Simulation summary

Cd$_3$LiO$_4$Rb [Cm, monoclinic] by r²SCAN (remark: without LO-TO splitting) => ω$_{max}$(Γ) 519 cm^-1
ordered In$_{0.5}$Ga$_{0.5}$P$_{0.75}$Sb$_{0.25}$ [R3m, rhombohedral] by PBEsol (remark: without LO-TO splitting) => ω$_{max}$(Γ) 353 cm^-1